Compound; System; Method; Remark; Result
amorphous In-Ga oxide (In:Ga = 3:1); "In atom (bonded to 5 O; 3.31 Å from the defect) at an O vacancy holding two H (charge 0; as two H on metals; the missing O was bonded to 2 In and 2 Ga; nearest metals Ga at 2.1 Å, In at 2.1 Å, Ga at 2.2 Å, In at 2.5 Å and Ga at 3.3 Å)"; r2SCAN; "such values missed their lab check, which had only other elements; a learned potential made the glass"; "¹¹⁵In C_Q -230 MHz; EFG asymmetry parameter η 0.88"
bare a-InGaZnO₄; "surface Ga atom (bonded to 3 O, and to N of the adsorbate; 1.8 Å below the adsorbate-free surface's top heavy atom) beside reacted Ta(NMe2)5 (split into C8H24N4Ta (on Ga and O) and C2H6N (on Ga)), at a coverage of 0.86/nm²"; HSE06 ΔSCF on r2SCAN+rVV10 geometries; "its lab check passed, but had no case like this; one small patch, and a learned potential made the glass; other products may be lower"; binding energy offset of the gallium 2p3/2 photoemission peak from the substrate's own peak -0.32 eV
phosphosilicate glass with one P to eight Si (modelled as Si32P4O74); one He atom, at one cell's lowest site, centred 3.26 Å from the nearest atom of the undisturbed glass, closest contact He to O 3.26 Å, at rest; r2SCAN+rVV10; the glass is a bond-switching model; "He Bader charge -0.01 e; largest atomic displacement u_max (glass atoms only) 0.02 Å; host strain energy 0.00 eV"
Ru(0001)-p(2×2)-O (θ = 1/4, hcp sites); "Si atom (in Br2Si; bonded to 2 Br, and to O and Ru of the surface) of reacted SiBr4 (split into Br2Si (on O and Ru) and 2 × Br (on Ru)), at a coverage of 0.99/nm²"; r2SCAN ΔSCF on r2SCAN+rVV10 geometries; "not checked against measurements; other products may be lower"; "Si 2p3/2 chemical shift from silicon bonded to 4 Br in the free SiBr₄ molecule, vacuum-referenced by adding the adsorbate-free surface's work function -4.02 eV; initial-state contribution to ΔCEBE(Si 2p3/2) w.r.t. Si bonded to 4 Br in an isolated SiBr₄ molecule, with the work function φ of the adsorbate-free slab added -1.69 eV; screening contribution to the Si 2p3/2 binding energy shift with respect to Si bound to 4 Br in gaseous SiBr₄, with the work function of the adsorbate-free surface added -2.33 eV"
tetragonal (P42/nmc) Hf₀.₅Zr₀.₅O₂ co-doped with Al on 12.5% and Ge on 6.25% of the cation sites, with compensating vacancies on 3.12% of the O sites; fully relaxed, single Hf₁₃Zr₁₃Al₄Ge₂O₆₂ SQS; LDA; "not checked against measurements; the tetragonal cell is distorted, and is tetragonal only on average"; "shortest pseudocubic lattice parameter 4.977 Å; intermediate pseudocubic lattice constant 4.981 Å; length of the longest pseudocubic cell edge 5.114 Å"
reaction CNH2* → NH2* + C* on N-terminated ε-TaN(10-11); -; optB88-vdW//rev-vdW-DF2; not checked against measurements; reaction energy relative to isolated adsorbed species, without coadsorbate interactions -0.73 eV
gallium zinc oxide (amorphous, 1 Ga per 2 Zn); Ga atom (bonded to 4 O at 1.81 to 1.92 Å) (the higher in coupling of 2 such), defect-free, melt-quenched sample 1; r2SCAN; "such values missed their lab check; a learned potential made the glass"; "⁷¹Ga quadrupolar coupling constant C_Q -18.6 MHz; EFG asymmetry parameter η 0.76"
a-Si₃N₄ with an areal density of 4.3 per nm² for NH₂ and 4.3 per nm² for NH; "reaction [C2F3O2]* + Hf(NMe2)4 → NMe2* + [C2F3O2]Hf(NMe2)3 (Hf(NMe2)4 = tetrakis(dimethylamido)hafnium) at a full inhibitor layer of CF3COOH (bound by CF3COOH + NH2* → C2O2F3* + NH3; 3.4 per nm²), 1.16 nm² supercell"; ωB97M-V//r2SCAN+rVV10; "not checked against measurements; an unconfirmed saddle; its edge-sharing tetrahedra may be unusually reactive; one patch of a glass that a learned potential made; the slab has a lower form"; "ΔETS (vs. separated reactants) 1.76 eV; reaction barrier from the adsorbed state 2.65 eV"